The reaction Zr(NMe2)4 → Zr(NMe2)3* + NMe2* (Zr(NMe2)4 = tetrakis(dimethylamido)zirconium) at a full inhibitor layer of butanethiol (bound by BuSH → C4H9S* + ½ H2; 6.1 per nm²), less one molecule per cell, on bare Cu(111) surface (1.48 nm² supercell, gas pressure 10 Pa) was studied in transition-state theory on rev-vdW-DF2//r2SCAN+rVV10 (remark: not checked against measurements; a higher saddle may lie on the way; a product has no bond to the surface, and might desorb; a surface atom is drawn up, over an unknown barrier; an unconfirmed saddle; the product can fall back, so it assumes a further step that takes 1 s; with estimated vibrations), where its base-10 logarithm of the per-site net rate in s⁻¹ at 150 °C, assuming no competing reactions equals -44.2, its base-10 logarithm of the per-site net rate in s⁻¹ at 250 °C, assuming no competing reactions equals -38.4 and its base-10 logarithm of the per-site net rate in s⁻¹ at 350 °C, assuming no competing reactions equals -35.0.
The reaction HfCp(NMe2)3 → C11H22HfN3* + H* (by C-H scission; HfCp(NMe2)3 = (cyclopentadienyl)tris(dimethylamido)hafnium) on bare Mo(110) surface (1.12 nm² supercell, gas pressure 10 Pa) was studied in transition-state theory on r2SCAN+rVV10 (remark: this method missed its lab check on sticking probabilities; crowded by its periodic images), where its base-10 logarithm of the per-site net rate in s⁻¹ at 150 °C, assuming no competing reactions equals 4.1, its base-10 logarithm of the per-site net rate in s⁻¹ at 250 °C, assuming no competing reactions equals 4.1, its base-10 logarithm of the per-site net rate in s⁻¹ at 350 °C, assuming no competing reactions equals 4.0 and its base-10 logarithm of the per-site net rate in s⁻¹ at 450 °C, assuming no competing reactions equals 4.0.
The reaction O-[C3H9Si]* + Hf(NMe2)4 → O-Hf(NMe2)3* + [C3H9Si]NMe2 (Hf(NMe2)4 = tetrakis(dimethylamido)hafnium) at a full inhibitor layer of hexamethyldisilazane (bound by SiMe3(NHSiMe3) + H* → SiC3H9* + SiC3H11N; 2.5 per nm²), less one molecule per cell, on amorphous HfO2 with 6.7 OH per nm² (1.19 nm² cell, gas at 10 Pa) was studied in transition-state theory on optB88-vdW//r2SCAN+rVV10 (remark: not checked against measurements; from a constrained structure, not a true saddle; one patch of a glass that a learned potential made; other bonds change too; with estimated vibrations), where its base-10 logarithm of the per-site net rate in s⁻¹ at 150 °C, assuming no competing reactions equals -5.5, its base-10 logarithm of the per-site net rate in s⁻¹ at 250 °C, assuming no competing reactions equals -5.8 and its base-10 logarithm of the per-site net rate in s⁻¹ at 350 °C, assuming no competing reactions equals -6.1.
The reaction O-[C5H13O2Si]* + Ru(EtCp)2 → O-Ru(EtCp)* + [C5H13O2Si]EtCp (Ru(EtCp)2 = bis(ethylcyclopentadienyl)ruthenium) at a full inhibitor layer of trimethoxy(propyl)silane (bound by Si(nPr)(OMe)3 + H* → SiC5H13O2* + CH4O; 2.8 per nm²) on a-SiO2 (4.1 OH/nm²) (1.45 nm² supercell, gas pressure 10 Pa) was studied in transition-state theory on optB88-vdW//r2SCAN+rVV10 (remark: not checked against measurements; from a constrained structure, not a true saddle; one patch of a glass that a learned potential made; the final products' energy is unknown; the slab has a lower form; with estimated vibrations), where its base-10 logarithm of the per-site net rate in s⁻¹ at 150 °C, assuming no competing reactions equals -60.5, its base-10 logarithm of the per-site net rate in s⁻¹ at 250 °C, assuming no competing reactions equals -49.5 and its base-10 logarithm of the per-site net rate in s⁻¹ at 350 °C, assuming no competing reactions equals -42.1.
Within transition-state theory on rev-vdW-DF2//r2SCAN+rVV10, the reaction Mo(C6H6)2 → Mo(C6H6)* + C6H6 at a full inhibitor layer of aniline (bound by aniline + OH* → C6H6N* + H2O; 4.5 per nm²), less one molecule per cell, on a-Al2O3 (7.2 OH/nm²) (1.11 nm² supercell, gas pressure 10 Pa) (remark: not checked against measurements; a structure isn't fully relaxed; from a constrained structure, not a true saddle; one patch of a glass that a learned potential made; the constraint may raise the top; the slab has a lower form; with estimated vibrations) is found to have a base-10 logarithm of the per-site net rate in s⁻¹ at 150 °C, assuming no competing reactions of -53.7, a base-10 logarithm of the per-site net rate in s⁻¹ at 250 °C, assuming no competing reactions of -43.3 and a base-10 logarithm of the per-site net rate in s⁻¹ at 350 °C, assuming no competing reactions of -36.2.
Within transition-state theory on rev-vdW-DF2//r2SCAN+rVV10, the reaction MoO2Cl* + H2 → MoHOCl(OH)* on hydroxylated monoclinic ZrO2(-111), with 4.5 bridging OH per nm², carrying the product of O-H* + MoO2Cl2 → O-MoO2Cl* + HCl (1.33 nm² supercell, gas pressure 10 Pa) (remark: not checked against measurements; the precursor's own reaction is doubtful; the product can fall back, so it assumes a further step that takes 1 s; with estimated vibrations) is found to have a base-10 logarithm of the per-site net rate in s⁻¹ at 150 °C, assuming no competing reactions of -18.8, a base-10 logarithm of the per-site net rate in s⁻¹ at 250 °C, assuming no competing reactions of -17.4, a base-10 logarithm of the per-site net rate in s⁻¹ at 350 °C, assuming no competing reactions of -16.5 and a base-10 logarithm of the per-site net rate in s⁻¹ at 450 °C, assuming no competing reactions of -15.8.
The reaction SiH3Me → SiH2Me* + H* (opening one of the surface's Si-Si bonds; SiH3Me = methylsilane) on Si(110) surface with each topmost Si atom capped by one hydrogen atom (1.25 nm² supercell, gas pressure 10 Pa) was studied in transition-state theory on optB88-vdW//r2SCAN+rVV10 (remark: r2SCAN+rVV10 missed its lab check on sticking probabilities; the product can fall back, so it assumes a further step that takes 1 s; with estimated vibrations), where its base-10 logarithm of the per-site net rate in s⁻¹ at 150 °C, assuming no competing reactions equals -26.7, its base-10 logarithm of the per-site net rate in s⁻¹ at 250 °C, assuming no competing reactions equals -21.4, its base-10 logarithm of the per-site net rate in s⁻¹ at 350 °C, assuming no competing reactions equals -18.8 and its base-10 logarithm of the per-site net rate in s⁻¹ at 450 °C, assuming no competing reactions equals -17.9.
The reaction Hf(OtBu)4 → C16H35HfO4* + H* (by C-H scission; Hf(OtBu)4 = tetrakis(tert-butoxo)hafnium) at a full inhibitor layer of butylphosphonic acid (bound by BuPO3H2 → PC4H10O3* + ½ H2; 5.7 per nm²) on bare Ru(0001) surface (1.57 nm² supercell, gas pressure 10 Pa) was studied in transition-state theory on rev-vdW-DF2//r2SCAN+rVV10 (remark: not checked against measurements; a surface atom is drawn up, over an unknown barrier; from a constrained structure, not a true saddle; its electronic state is in doubt; the final products' energy is unknown; the reference layer relaxed to a lower form; with estimated vibrations), where its base-10 logarithm of the per-site net rate in s⁻¹ at 150 °C, assuming no competing reactions equals -105.6, its base-10 logarithm of the per-site net rate in s⁻¹ at 250 °C, assuming no competing reactions equals -86.5 and its base-10 logarithm of the per-site net rate in s⁻¹ at 350 °C, assuming no competing reactions equals -73.5.
Within transition-state theory on optB88-vdW//r2SCAN+rVV10, the reaction Mo(PhEt)* + H2 → Mo(H2)* + PhEt (with further changes of bonds, with the co-reactant's H-H bond parted) on amorphous Si3N4 with 4.3 NH2 and 4.3 NH per nm², carrying the product of Mo(PhEt)2 → Mo(PhEt)* + PhEt (1.16 nm² supercell, gas pressure 10 Pa) (remark: not checked against measurements; a lower path may exist; its edge-sharing tetrahedra may be unusually reactive; one patch of a glass that a learned potential made; other bonds change too; the precursor's own reaction is doubtful; the saddle covers only part of the step; the slab has a lower form) is found to have a base-10 logarithm of the per-site net rate in s⁻¹ at 150 °C, assuming no competing reactions of -13.9, a base-10 logarithm of the per-site net rate in s⁻¹ at 250 °C, assuming no competing reactions of -10.6, a base-10 logarithm of the per-site net rate in s⁻¹ at 350 °C, assuming no competing reactions of -8.3 and a base-10 logarithm of the per-site net rate in s⁻¹ at 450 °C, assuming no competing reactions of -6.7.
The reaction O-[C5H13O2Si]* + HfCl4 → O-HfCl3* + [C5H13O2Si]Cl* at a full inhibitor layer of trimethoxy(propyl)silane (bound by Si(nPr)(OMe)3 + H* → SiC5H13O2* + CH4O; 2.0 per nm²), less one molecule per cell, on a-TiO2 (4.1 OH/nm²) (1.46 nm² supercell, gas pressure 10 Pa) was studied in transition-state theory on ωB97M-V//r2SCAN+rVV10 (remark: not checked against measurements; one patch of a glass that a learned potential made; other bonds change too; the product can fall back, so it assumes a further step that takes 1 s; with estimated vibrations), where its base-10 logarithm of the per-site net rate in s⁻¹ at 150 °C, assuming no competing reactions equals -16.3, its base-10 logarithm of the per-site net rate in s⁻¹ at 250 °C, assuming no competing reactions equals -13.2 and its base-10 logarithm of the per-site net rate in s⁻¹ at 350 °C, assuming no competing reactions equals -11.0.
Within transition-state theory on r2SCAN+rVV10, the reaction [C5H7O2]* + Zr(NMe2)4 → NMe2* + [C5H7O2]Zr(NMe2)3* (Zr(NMe2)4 = tetrakis(dimethylamido)zirconium) at a full inhibitor layer of acetylacetone (enol) (bound by Hacac → C5H7O2* + ½ H2; 3.4 per nm²) on bare TiN(100) surface (1.78 nm² supercell, gas pressure 10 Pa) (remark: not checked against measurements; from a constrained structure, not a true saddle; its electronic state is in doubt; the final products' energy is unknown; with estimated vibrations) is found to have a base-10 logarithm of the per-site net rate in s⁻¹ at 150 °C, assuming no competing reactions of -45.2, a base-10 logarithm of the per-site net rate in s⁻¹ at 250 °C, assuming no competing reactions of -38.1 and a base-10 logarithm of the per-site net rate in s⁻¹ at 350 °C, assuming no competing reactions of -33.2.
Within transition-state theory on rev-vdW-DF2//r2SCAN+rVV10, the reaction MoO2Cl2 → MoO2Cl* + Cl* at a full inhibitor layer of butanethiol (bound by BuSH → C4H9* + S* + ½ H2; 2.7 per nm²), less one molecule per cell, on bare W(110) surface (1.48 nm² supercell, gas pressure 10 Pa) (remark: not checked against measurements; an upper limit; with estimated vibrations) is found to have a base-10 logarithm of the per-site net rate in s⁻¹ at 250 °C, assuming no competing reactions of 4.2, a base-10 logarithm of the per-site net rate in s⁻¹ at 400 °C, assuming no competing reactions of 4.2 and a base-10 logarithm of the per-site net rate in s⁻¹ at 550 °C, assuming no competing reactions of 4.1.
Within transition-state theory on optB88-vdW//r2SCAN+rVV10, the reaction MoF6 → MoF5* + F* (with one of the surface's OH pulled off it and onto the Mo, so that the unit has no bond to the surface) on amorphous MoO3, OH coverage 4.1 nm⁻² (native MoOx model) (1.46 nm² supercell, gas pressure 10 Pa) (remark: r2SCAN+rVV10 missed its lab check on sticking probabilities; a product has no bond to the surface, and might desorb; from a constrained structure, not a true saddle; one patch of a glass that a learned potential made; the product can fall back, so it assumes a further step that takes 1 s; with estimated vibrations) is found to have a base-10 logarithm of the per-site net rate in s⁻¹ at 150 °C, assuming no competing reactions of -5.0, a base-10 logarithm of the per-site net rate in s⁻¹ at 250 °C, assuming no competing reactions of -6.4, a base-10 logarithm of the per-site net rate in s⁻¹ at 350 °C, assuming no competing reactions of -7.4 and a base-10 logarithm of the per-site net rate in s⁻¹ at 450 °C, assuming no competing reactions of -8.1.
The reaction MoCl5 → MoCl4* + Cl* on bare Pt(111) surface (1.07 nm² supercell, gas pressure 10 Pa) was studied in transition-state theory on r2SCAN+rVV10 (remark: this method missed its lab check on sticking probabilities; includes a change of the surface's moments; its electronic state is in doubt; the product can fall back, so it assumes a further step that takes 1 s), where its base-10 logarithm of the per-site net rate in s⁻¹ at 150 °C, assuming no competing reactions equals 2.0, its base-10 logarithm of the per-site net rate in s⁻¹ at 250 °C, assuming no competing reactions equals 1.7, its base-10 logarithm of the per-site net rate in s⁻¹ at 350 °C, assuming no competing reactions equals 1.5 and its base-10 logarithm of the per-site net rate in s⁻¹ at 450 °C, assuming no competing reactions equals 1.3.
The reaction [C4H9S]* + Hf(NMe2)4 → NMe2* + [C4H9S]Hf(NMe2)3 (Hf(NMe2)4 = tetrakis(dimethylamido)hafnium) at a full inhibitor layer of butanethiol (bound by BuSH → C4H9S* + H*; 5.1 per nm²), less one molecule per cell, on bare (001) face of TiSi2 in the C54 structure (Strukturbericht notation) (1.57 nm² supercell, gas pressure 10 Pa) was studied in transition-state theory on rev-vdW-DF2//r2SCAN+rVV10 (remark: not checked against measurements; from a constrained structure, not a true saddle; the slab has a lower form; the true top may be higher; with estimated vibrations), where its base-10 logarithm of the per-site net rate in s⁻¹ at 150 °C, assuming no competing reactions equals -29.5, its base-10 logarithm of the per-site net rate in s⁻¹ at 250 °C, assuming no competing reactions equals -25.2 and its base-10 logarithm of the per-site net rate in s⁻¹ at 350 °C, assuming no competing reactions equals -22.3.
Within transition-state theory on HSE06-D3(BJ)//r2SCAN+rVV10, the reaction Ru(tmm)(CO)3 → Ru(tmm)(CO)2* + CO (Ru(tmm)(CO)3 = tricarbonyl(trimethylenemethane)ruthenium) at a full inhibitor layer of butanethiol (bound by BuSH + OH* → C4H9S* + H2O; 3.1 per nm²) on a-Ta2O5 (4.7 OH/nm²) (1.27 nm² supercell, gas pressure 10 Pa) (remark: not checked against measurements; from a constrained structure, not a true saddle; one patch of a glass that a learned potential made; the slab has a lower form; with estimated vibrations) is found to have a base-10 logarithm of the per-site net rate in s⁻¹ at 150 °C, assuming no competing reactions of -15.7, a base-10 logarithm of the per-site net rate in s⁻¹ at 250 °C, assuming no competing reactions of -12.8 and a base-10 logarithm of the per-site net rate in s⁻¹ at 350 °C, assuming no competing reactions of -10.9.